Simulation summary

compound; symmetry; system; functional; cell volume per atom [A^3/atom]
Zn5Cu4; I4/mmm, No. 139; at 4 GPa; DFT (PBEsol); 12